Simulation summary

intermetallic YScPd2 (Fm-3m) was studied in PBEsol, where its enthalpy of formation equals -0.85 eV per atom.